Calculated properties

* VNbTi2N4 in R3m, (10-10) biaxial strain, ε = +1.5%: DFT (PBEsol) strain normal to the (10-10) plane -1.138 %